Simulation summary

CuNiLa [Pmma]
functional: r²SCAN
ε2^inter(0.5 eV): 66
ε2^inter(0.75 eV): 47
ε2^inter(1 eV): 28
ε2^inter(1.25 eV): 26
ε2^inter(1.5 eV): 28
ε2^inter(2 eV): 19

InMgLa [Imma]
functional: r²SCAN
ε2^inter(3 eV): 10
ε2^inter(5 eV): 6.6

PtIr3Sc4 [R-3m]
functional: r²SCAN
ε2^inter(3 eV): 6.4
ε2^inter(5 eV): 18

TiAg3Te4 [P-43m]
functional: r2SCAN+rVV10
ε2^inter(0.5 eV): 9.0
ε2^inter(0.75 eV): 2.3
ε2^inter(1 eV): 4.5
ε2^inter(1.25 eV): 3.3
ε2^inter(1.5 eV): 0.87
ε2^inter(2 eV): 3.4